Calculated properties

Calculations on the F interstitial (Fᵢ) in IGZO (InGaZnO₄) [P2/m] (Ga and Zn ordered in rows, charge 0, spin 1/2, about Cs symmetry, nucleus: O with 1 Ga at 1.90 Å and 2 Zn at 1.99 Å, 2.22 Å from the atom with the most spin) with DD-PBE0 on HSE06 geometries yield an a_iso(¹⁷O) of -65.2 MHz, a ¹⁷O anisotropic HFCC A_aniso (A∥ = A_iso + 2A_aniso) of -66.7 MHz, an oxygen-17 quadrupole coupling constant (QCC) of -5.20 MHz and a Voronoi spin population of the atom of 0.400 electrons.

With harmonic transition-state theory on rev-vdW-DF2, we obtain for I loss from SiH₂I₂* to form SiH₂I* and I* on the Si-terminated (112) facet of tetragonal-phase MoSi₂ already carrying 16.9 Si adatoms per nm² (supercell area of 1.24 nm²) (remark: this method missed its lab check on clean surfaces' barriers; the layer has a lower arrangement that the search missed; the surface itself rearranges; counts from the reactant's rearranged layer) a log10 of the fraction of gas-phase collisions with the surface that lead to reaction at 300 °C of -0.6.

Calculations on Ge on Zr's site in monoclinic ZrO2 [P21/c] (net spin 1 μB at charge +1 and 0 μB at charge 0) with DD-r2SCAN yield an offset ΔQ of the potential energy curve minima for charge states +1 and 0 of 2.48 amu^½ Å and a largest atomic displacement between the +1 and 0 charge states of 0.13 Å.

With RPBE, we obtain for a single Cu adatom on two layers of pseudomorphic Ag on Mo(110) (remark: not checked against measurements; probably depends on the cell's size; the added element's arrangement is assumed) a ΔE_hop, easy direction of 0.162 eV.

With LDA on r2SCAN+rVV10 geometries, we obtain for a short-circuited TiN(111)/Al₀.₆₇Sc₀.₃₃N(0001)/TiN(111) capacitor with a wurtzite film and Ti-terminated electrodes (8 cation planes thick, ordered alloy with zigzag chains of the rarer cation, rock-salt TiN strained to fit the film, abrupt single-domain model, with 1/3 N removed for each outermost cation at its top interface, polarized away from the top interface) (remark: the same calculation in HSE06 missed its lab check; the electrode is strained by up to 5.6%; a band edge may be pinned at the Fermi level) an electron barrier height for polarization directed away from the interface of 0.23 eV, an electron SBH at the interface on the head side of the polarization vector of 1.48 eV, a p-type SBH (polarization away from the interface) of 2.62 eV and a hole Schottky barrier height with polarization pointing toward the interface of 1.37 eV.

With RPBE//r2SCAN+rVV10, we obtain for the ligand transfer F* + AlCl3 → Cl* + AlFCl2, which hands Cl to a top Si atom (originally bonded to 3 O and 1 F) on alpha-cristobalite SiO₂ (101) surface bearing 4.9 F per square nanometre (1.63 nm² supercell) (remark: not checked against measurements) a ΔE_ads before reaction (negative if bound) of 0.01 eV, a reaction energy at infinite separation of both reactants and products of 0.31 eV, a final-state energy before desorption, relative to the separated reactants of 0.29 eV and a product desorption energy of 0.01 eV.

With B3LYP-D4/C-PCM with no outer waters, we obtain for the aqueous [Al(H₃SiO₄)(H₂O)₅]²⁺ ion (octahedral, singlet, ligand bound by 1 O, protonated at O ×3; ligand, in any protonation state: silicate) a highest harmonic vibrational frequency of 3808 cm^-1.

Calculations on initially bare Cu(110), after adsorbing 16.7 Br per nm² (0.72 nm² cell) with RPBE//r2SCAN+rVV10 (remark: a rebuilt layer, which a real surface needn't reach; r2SCAN+rVV10 missed its lab check on level shifts) yield an E_vac − E_F of 5.63 eV and a work function change relative to the unmodified surface of 1.33 eV.

With r2SCAN+rVV10, we obtain for one He atom in Ta₂O₅ with an amorphous structure (remark: not checked against measurements; a learned potential made the glass; in some cells the barrier is only a lower bound for its path) a 5-cell median of the bottleneck energy on the easiest permeation path through the glass, relative to the permeant in vacuum of 0.81 eV, a gas permeation activation barrier with zero-point vibrational energy (free gas to the highest point on the easiest path through the amorphous matrix, median for 5 cells) of 0.87 eV, a median of E_TS − E_min for diffusion over 5 cells (TS: highest point of the easiest path through the glass, min: lowest-energy site) of 0.83 eV and a diffusion barrier height ΔE‡ + ΔZPE (highest point of the easiest path through the glass minus the lowest site, median of 5 cells) of 0.86 eV.

Calculations on the aqueous cleavage of the Si-O bond of Si(NH2)2(OH)-OSiH3 (a cluster model of silicon oxynitride) by F⁻ (3 further explicit waters, etchant at 1 mol/L, associative path) with DLPNO-CCSD(T)/CBS//B3LYP-D4 plus ωB97M-V/SMD solvation (remark: this method missed its lab check) yield a ΔG_RC relative to isolated reactants (T = 25 °C) of 30.1 kJ mol⁻¹, a Gibbs energy of activation Δ‡G for TS1 measured from the isolated reactants (formation of the Si-F bond, 25 °C) of 62.8 kJ mol⁻¹, a free energy ΔG of the reaction intermediate referenced to infinitely separated reactants (adduct, 25 °C) of 30.3 kJ mol⁻¹, a G_rel(TS2) at 25 °C (Si–O bond rupture, isolated reactants = 0) of 70.9 kJ mol⁻¹ and a Gibbs free energy of the product complex relative to the separated reactants at 25 °C of 16.2 kJ mol⁻¹.

With r2SCAN+rVV10, we obtain for the band of the O-H stretch of OH bonded to Hf (one mode per cell) at the reacting site before the step O-H* + HfBr4 → O-HfBr3* + HBr on hydroxylated m-HfO₂(1̄11) surface (OH coverage: 2.3 nm⁻² terminal, 2.3 nm⁻² bridging) (1.3 nm² surface cell) a mean bond distance of the stretching bonds of 0.961 Å and a Cartesian interatomic force constant along the bond of 49.7 eV/Å².

With ωB97M-V without VV10//ωB97X-D3(BJ), we obtain for gaseous RuO2F (name: fluorodioxoruthenium) (remark: not checked against measurements) a rotationally averaged electronic polarisability in the static limit of 6.12 Å³.